First-principles data

Fd-3m Ge_(1−x)In_x with x = 0.463% (2.0×10²⁰ substitutional In atoms per cm³) (periodic dopants in the neutral charge state, undoped r2SCAN lattice vectors, spin-orbit effects omitted, bottom of the conduction band taken at L) was studied in LAK on r²SCAN geometries (remark: the same calculation in HSE06 missed its lab check), where its computed change in the band gap (undoped host with as many holes in jellium) equals 0.001 eV, its rise of the absorption edge (undoped host with as many holes in jellium) equals 0.282 eV, its optical effective mass (undoped host with as many holes in jellium) equals 0.268 m_e and its unscreened plasma energy (undoped host with as many holes in jellium) equals 1.02 eV. MoO2Cl2 adsorbed on a full inhibitor layer of benzenethiol (bound by PhSH + NH2* → C6H5S* + NH3; 3.4 per nm²) on amorphous Si3N4, surface groups: 4.3 NH2/nm² + 4.3 NH/nm² (lateral cell area: 1.16 nm²) was studied in transition-state theory on HSE06-D3(BJ)//r²SCAN+rVV10 (remark: not checked against measurements; one patch of a glass that a learned potential made; the slab has a lower form; with estimated vibrations), where its Arrhenius activation energy of molecular desorption (400 °C) equals 0.80 eV, its log10 of the rate constant of molecular desorption in s⁻¹ (250 °C) equals 9.9, its log10 of the rate constant of molecular desorption in s⁻¹ (400 °C) equals 11.6 and its log10 of the rate constant of molecular desorption in s⁻¹ (550 °C) equals 12.7. Within r2SCAN, an O atom (bonded to 4 In; 3.09 Å from the defect) at an O vacancy (charge 0; the missing O was bonded to 3 In; nearest metals In at 1.7 Å, In at 2.0 Å, In at 2.6 Å, In at 3.8 Å and In at 3.8 Å) in amorphous In2O3 (remark: such values missed their lab check; a learned potential made the glass; it may ionize in a larger cell) is found to have a quadrupole coupling C_Q of ¹⁷O of 2.44 MHz and a field-gradient asymmetry η of 0.45. The reaction [C2H3O2]* + MoCl5 → Cl* + [C2H3O2]MoCl4* at a full inhibitor layer of acetic acid (bound by AcOH → C2H3O2* + ½ H2; 6.7 per nm²) on clean Cu(111) surface (lateral cell area: 1.48 nm²) was studied in rev-vdW-DF2//r²SCAN+rVV10 (remark: not checked against measurements), where its reaction energy (from the separated reactants to the adsorbed products) equals -0.56 eV.